DFT results

When the HfO<sub>2</sub>(100) (polar orthorhombic hafnia structure)–Cd(0001) interface is calculated with r2SCAN+rVV10 (remark: this method failed a lab check: a work of adhesion's change between two substrates), the work of separation is 0.50 J/m², the work of adhesion (at most twice the metal's surface energy) is 0.50 J/m² and the contact angle is 85 degrees.
We ran r2SCAN+rVV10 on the Ti(10-10)/PdGe(011) interface and found that its work of separation is 3.39 J/m², its shortest distance across is 2.46 Å and its contact potential is -0.66 eV.